Calculated properties

In2TeSe (Fmmm) ((010)-plane biaxial strain: -2.25%) was studied in vdW-DF-cx, where its average volume per atom equals 29 Å³ per atom.
Within MS1, PbSnBe2As4 (I-4) (under 3 GPa) is found to have a computed energy gap of 0.2 eV.
Within DFT-PBEsol, InMgAsSe (R3m) is found to have a Voigt–Reuss–Hill shear modulus of 19.94 GPa, a Young's modulus E in the Hill approximation of 52.88 GPa, an elastic constant C11 of 86.97 GPa, an elastic constant C12 of 38.49 GPa and an elastic constant C13 of 30.72 GPa.
V2B (I4/mcm) was studied in PET-OMAD-S (machine-learned potential), where its Voigt–Reuss–Hill shear modulus equals 156.0 GPa, its Young's modulus E in the Hill approximation equals 378.6 GPa, its elastic constant C11 equals 421.2 GPa, its elastic constant C12 equals 82.14 GPa, its elastic constant C13 equals 157.0 GPa and its elastic constant C33 equals 347.3 GPa.
Within BEEF-vdW, Nb2Ge (I4/mcm) is found to have a density of states N(E) averaged over approximately E_F ± 0.2 eV of 0.704 states/eV per atom.
Within DFT-PBEsol, Zn2Ni4TiGe (Immm) is found to have an aggregate compressional wave velocity V_P of 5.372 km s⁻¹, a transverse sound velocity v_t of the polycrystalline aggregate of 2.491 km s⁻¹ and a Debye temperature (elastic) of 364.6 K.
SiGe4C3 (I-42m) (+3% biaxial strain in the (100) plane) was studied in DFT (r2SCAN), where its E_strained − E_unstrained equals 21.31 meV/atom and its average in-plane stress (tensile positive) equals 7.820 GPa.
MoTiHf4 (Amm2) (under 8 GPa) was studied in PET-MAD-S 1.6 (machine-learned potential), where its average volume per atom equals 19 Å³ per atom.
Within DFT-PBEsol, NbTaCN (R-3m) is found to have a heat of formation of -0.9 eV/atom.
Sr4MgZn3 (I4/mmm) was studied in hybrid DFT (HSE06), where its density of states N(E) averaged over approximately E_F ± 0.4 eV equals 0.629 states/eV per atom.
Ge2MoTe4 (C2/m) was studied in DFT-PBEsol, where its density of states N(E) averaged over approximately E_F ± 0.2 eV equals 0.434 states/eV per atom.
ZrPdF6 (I4/m) (at the lattice parameters of CuZrF6) was studied in PBEsol+DMFT, where its maximum dynamically screened moment of a d shell in the paramagnetic state equals 1.834 μ_B and its maximum equal-time d-shell moment equals 1.878 μ_B.
Lu2Si2O7 (C2/m) (under 3 GPa) was studied in TM, where its hole conductivity effective mass (directional harmonic mean) equals 2.617 m_e.
Within DFT (r2SCAN), CuKH3 (P63/mmc) is found to have a heat of formation of -0.1 eV/atom.
Within HSE03, cubic CaF2 ((110)-plane biaxial strain: -1.5%) is found to have an electron effective mass of 0.55 m_e.
Al5In2P5Sb2 (R3m) (uniaxially strained by +3% along [11-20]) was studied in PET-OMat-S (machine-learned potential), where its average volume per atom equals 25 Å³ per atom.
C2H3P (Cmc21) (under 4.5 GPa) was studied in vdW-DF3-opt2 (remark: without LO-TO splitting), where its ω_max(Γ) equals 2923 1/cm.
Ru3Ge (Fm-3m) was studied in SCAN+rVV10 (remark: doubtful), where its average volume per atom equals 14 Å³ per atom.
Within rMGGAC, Rb2GeBr3Cl2I (P1) is found to have a hole conductivity effective mass (directional harmonic mean) of 0.937 m_e and an optical transition energy (median) of 8.347 eV.
Within DFT (r2SCAN), LuK3H2F4 (C2/m) is found to have a heat of formation of -2.5 eV/atom.
Within SCAN+rVV10, L12 Al3Pu (remark: not the ground state) is found to have a net magnetic moment μ of 1.4 μ_B/atom.
Sn2Pb4Se5Te (P3m1) (under 6 GPa) was studied in hybrid DFT (HSE06), where its computed E_g^dir equals 0.155 eV.
NaBe4As3 (P4/mmm) was studied in BEEF-vdW, where its average volume per atom equals 17 Å³ per atom.
CuK2C2O6 (Fdd2) (under 3 GPa) was studied in DFT-PBEsol (remark: doubtful: the result may have an error that comes from the set-up or the analysis), where its hole conductivity effective mass (directional harmonic mean) equals 5.938 m_e.